r²SCAN + T-matrix and Boltzmann transport run on zinc-blende InP, substitutional Gd impurity at the In site, defect conc. 1E20/cm³, charge 0 (remark: this method missed its lab check) finished: lattice thermal conductivity at room temperature with defect scattering from the mass difference only = 43.3 W/m·K, lattice thermal conductivity κ_L at room temperature including only the force-constant perturbation of the defect = 26.3 W/m·K
r²SCAN + T-matrix and Boltzmann transport run on beta-N₄Si₃, vacant N lattice site, N(6h) site, q = +1, without phonon-electron scattering, defect concentration 1×10²⁰ cm⁻³, directionally averaged (remark: this method missed its lab check on dopants that give free carriers; the defect's scattering is probably a little low; this method makes the pure crystal's conductivity far too high; a lower structure may have been missed; this charge state may not be the stable one) finished: LTC at room temperature with a 20 nm boundary MFP = 18.3 W/m·K, LTC at room temperature with a 100 nm boundary MFP = 34.4 W/m·K, LTC at room temperature with a 1000 nm boundary MFP = 56.7 W/m·K
r²SCAN + T-matrix and Boltzmann transport run on cubic AsGa, substitutional Pd impurity at the Ga site, q = -1, n_def = 1 × 10²⁰ cm⁻³, no scattering by free carriers (remark: this method missed its lab check on dopants that give free carriers; rough, as its electronic state depends on the k-points; rough, as an atom is too loosely held to be harmonic; sensitive to a small gap between the defect's levels) finished: lattice thermal conductivity at room temperature with defect scattering from the mass difference only = 37.9 W/m·K
HSE06 (partly with r²SCAN force constants) + T-matrix and Boltzmann transport run on c-In₂O₃, substitutional Be impurity at the In site, In site symmetry C2, defect charge -1, Be off-site, excl. free-carrier scattering, N_def = 1e20 cm^-3 (remark: the same calculation in r2SCAN missed its lab check on dopants that give free carriers; the defect's scattering is probably a little low) finished: LTC at room temperature with a 20 nm boundary MFP = 3.36 W/m·K, LTC at room temperature with a 100 nm boundary MFP = 5.34 W/m·K, LTC at room temperature with a 1000 nm boundary MFP = 8.73 W/m·K
PBEsol (partly with r²SCAN force constants) + T-matrix and Boltzmann transport run on GaInO₄Zn [R3m, No. 160], substitutional P impurity at the Ga site, ordered approximant, net defect charge +2 e, 1×10²⁶ defects/m³, e-ph scattering omitted (remark: the same calculation in r2SCAN missed its lab check on dopants that give free carriers; the defect's scattering is probably a little low; the real, disordered material conducts heat much less well) finished: phonon thermal conductivity normal to the c-axis at room temperature = 21.7 W/m·K, lattice thermal conductivity along the c axis at room temperature = 17.1 W/m·K
r²SCAN + T-matrix and Boltzmann transport run on diamond-cubic Ge [Fd-3m], Re on Ge's site, charge -1, no free-carrier scattering, 1e20 defects/cm³ (remark: this method missed its lab check on dopants that give free carriers) finished: lattice thermal conductivity at room temperature with defect scattering from the mass difference only = 40.9 W/m·K, lattice thermal conductivity κ_L at room temperature including only the force-constant perturbation of the defect = 48.9 W/m·K
HSE06 (partly with r²SCAN force constants) + T-matrix and Boltzmann transport run on 4H-CSi [P6₃mc, No. 186], P in an interstitial position, 4H polytype, +1 charge state, defect concentration 1×10²⁰ cm⁻³, free-carrier scattering neglected, directionally averaged (remark: the same calculation in r2SCAN missed its lab check on dopants that give free carriers; the defect's scattering is probably a little low; from a small supercell, whose images affect the defect strongly) finished: lattice thermal conductivity at room temperature with defect scattering from force-constant changes only (defect mass neglected) = 175 W/m·K
r²SCAN + T-matrix and Boltzmann transport run on zinc-blende AlAs [F4̄3m, No. 216], Cu in an interstitial position, defects of charge +1, ignoring scattering from mobile carriers (remark: this method missed its lab check on dopants that give free carriers; the defect's scattering is probably a little low) finished: lattice thermal conductivity κ_L (300 K, 1e17 defects/cm³) = 100 W/m·K, κ_lat(300 K) at a defect concentration of 1×10¹⁸ cm⁻³ = 95.7 W/m·K, k_L (300 K, defect conc. 1e19 cm⁻³) = 73.9 W/m·K, lattice thermal conductivity at room temperature for a defect concentration of 1 × 10²⁰ cm⁻³ = 33.3 W/m·K, lattice thermal conductivity at room temperature for a defect concentration of 1 × 10²¹ cm⁻³ = 12.6 W/m·K
PBEsol (partly with r²SCAN force constants) + T-matrix and Boltzmann transport run on cubic diamond (C), Cl in an interstitial position, q = +1, n_def = 1 × 10²⁰ cm⁻³, no scattering by free carriers (remark: the same calculation in r2SCAN missed its lab check on dopants that give free carriers; from a small supercell, whose images affect the defect strongly) finished: LTC at room temperature with a 20 nm boundary MFP = 59.0 W/m·K, LTC at room temperature with a 100 nm boundary MFP = 141 W/m·K, LTC at room temperature with a 1000 nm boundary MFP = 245 W/m·K
HSE06 (partly with r²SCAN force constants) + T-matrix and Boltzmann transport run on B1 MgO, substitutional Ge impurity at the Mg site, defect conc. 1E20/cm³, charge 0 (remark: the same calculation in r2SCAN missed its lab check) finished: LTC at room temperature with a 20 nm boundary MFP = 16.6 W/m·K, LTC at room temperature with a 100 nm boundary MFP = 25.4 W/m·K, LTC at room temperature with a 1000 nm boundary MFP = 33.7 W/m·K
PBEsol (partly with r²SCAN force constants) + T-matrix and Boltzmann transport run on c-Si, substitutional Te impurity, charge state +1, 1 unpaired electron, free-carrier scattering neglected (remark: the same calculation in r2SCAN missed its lab check on dopants that give free carriers; leaves out scattering by the defect's spin or reorientation; from a small supercell, whose images affect the defect strongly; sensitive to a small gap between the defect's levels) finished: lattice thermal conductivity κ_L (300 K, 1e17 defects/cm³) = 130 W/m·K, κ_lat(300 K) at a defect concentration of 1×10¹⁸ cm⁻³ = 124 W/m·K, k_L (300 K, defect conc. 1e19 cm⁻³) = 101 W/m·K, lattice thermal conductivity at room temperature for a defect concentration of 1 × 10²⁰ cm⁻³ = 53.7 W/m·K
PBEsol (partly with r²SCAN force constants) + T-matrix and Boltzmann transport run on sapphire (Al₂O₃), substitutional Si impurity at the O site, defect charge +4, off-center Si resembling an interstitial next to a vacancy, scattering by free carriers excluded, mean over crystal directions (remark: the same calculation in r2SCAN missed its lab check on dopants that give free carriers; the defect's scattering is probably a little low) finished: lattice thermal conductivity κ_L (300 K, 1e17 defects/cm³) = 36.4 W/m·K, κ_lat(300 K) at a defect concentration of 1×10¹⁸ cm⁻³ = 36.2 W/m·K, k_L (300 K, defect conc. 1e19 cm⁻³) = 33.9 W/m·K, lattice thermal conductivity at room temperature for a defect concentration of 1 × 10²⁰ cm⁻³ = 23.3 W/m·K, lattice thermal conductivity at room temperature for a defect concentration of 1 × 10²¹ cm⁻³ = 10.7 W/m·K
r²SCAN + T-matrix and Boltzmann transport run on monoclinic HfO2 [P21/c], S on O's site, threefold O site, neutral, S relaxed off the site, 1e20 defects/cm³, averaged over directions (remark: this method missed its lab check; the host's anharmonic force constants fit less well than usual) finished: LTC at room temperature with a 20 nm boundary MFP = 4.72 W/m·K, LTC at room temperature with a 100 nm boundary MFP = 7.10 W/m·K, LTC at room temperature with a 1000 nm boundary MFP = 9.82 W/m·K
r²SCAN + T-matrix and Boltzmann transport run on BN [F4̄3m, No. 216], Na in an interstitial position, defects of charge +1, ignoring scattering from mobile carriers (remark: this method missed its lab check on dopants that give free carriers; the defect's scattering is probably a little low) finished: lattice thermal conductivity κ_L (300 K, 1e17 defects/cm³) = 811 W/m·K, κ_lat(300 K) at a defect concentration of 1×10¹⁸ cm⁻³ = 785 W/m·K, k_L (300 K, defect conc. 1e19 cm⁻³) = 624 W/m·K, lattice thermal conductivity at room temperature for a defect concentration of 1 × 10²⁰ cm⁻³ = 309 W/m·K, lattice thermal conductivity at room temperature for a defect concentration of 1 × 10²¹ cm⁻³ = 119 W/m·K
HSE06 (partly with r²SCAN force constants) + T-matrix and Boltzmann transport run on B3 AlP, substitutional O impurity at the P site, charge state +1, off-center O, free-carrier scattering neglected (remark: the same calculation in r2SCAN missed its lab check on dopants that give free carriers; the defect's scattering is probably a little low) finished: lattice thermal conductivity κ_L (300 K, 1e17 defects/cm³) = 105 W/m·K, κ_lat(300 K) at a defect concentration of 1×10¹⁸ cm⁻³ = 103 W/m·K, k_L (300 K, defect conc. 1e19 cm⁻³) = 90.8 W/m·K, lattice thermal conductivity at room temperature for a defect concentration of 1 × 10²⁰ cm⁻³ = 50.2 W/m·K, lattice thermal conductivity at room temperature for a defect concentration of 1 × 10²¹ cm⁻³ = 18.7 W/m·K
PBEsol (partly with r²SCAN force constants) + T-matrix and Boltzmann transport run on bromellite (BeO), substitutional Zn impurity at the Be site, charge state -2, free-carrier scattering neglected, defect concentration 1 × 10²⁰ cm⁻³, directionally averaged (remark: the same calculation in r2SCAN missed its lab check on dopants that give free carriers; the defect's scattering is probably a little low) finished: LTC at room temperature with a 20 nm boundary MFP = 35.0 W/m·K, LTC at room temperature with a 100 nm boundary MFP = 60.9 W/m·K, LTC at room temperature with a 1000 nm boundary MFP = 83.3 W/m·K